DFT results

Hg<sub>2</sub>STe (P4/mmm) / DFT-PBE / density of states N(E) averaged over approximately E<sub>F</sub> ± 0.2 eV: 0.512 states/eV per atom / avg. Fermi velocity v<sub>F</sub>: 6.214 10⁵ m/s
Al<sub>5</sub>V<sub>2</sub> (P4/mbm), +1% biaxial strain in the (001) plane / DFT-PBEsol / volume: 15.7 Å3/atom